With GGA-PBEsol, we obtain for AlAsO₄ (Cmmm) a formation energy of -2.05 eV/atom. In the lab, AlAsO4 (P3121) shows a formation enthalpy of -2.4721 eV/atom (298.15 K).
With r²SCAN, we obtain for the (0001) surface of Ti3AsSe3 (P63/m) (8.8 Å film) a mean distance to the nearest neighbour of 2.481 Å, a distance between the film's outermost nuclei of 8.004 Å and a shortest distance between two atoms of 2.427 Å.
With HSE, we obtain for Hg₂STe₃Zn₂(0 1 0) surface (Cm) (6.5 Å thick film) an ionization potential of 5.90 eV.
With r²SCAN, we obtain for AgAu₄Ni (P4/mmm) a density of states within about 0.2 eV of the Fermi level of 0.448 states/eV per atom.
With GGA-PBEsol, we obtain for Ru2PN3 (Pm) a density of states within about 0.4 eV of the Fermi level of 0.373 states/eV per atom and an energy of mixing from RuN2 and RuP2 in the Pnnm structure of 122.8 meV/atom.
Calculations on Bi₂PdSn₃Sr₃(101̄0) surface (P6̄2m) (21.2 Å thick film) with HSE yield a density of states within about 0.2 eV of the Fermi level of 0.328 states/eV per atom.
With SCAN+rVV10, we obtain for CMgN₂(112̄0) surface (P6₃/mmc) (8.1 Å thick film) (remark: doubtful: it includes the strain energy of another functional's geometry) a surface energy of 0.98 J/m2.
Calculations on CoIr₂Ru(0 1 0) surface (Cm) (6.7 Å thick film) with GGA-PBEsol (remark: doubtful) yield a magnetic moment of 0.45 μB/atom.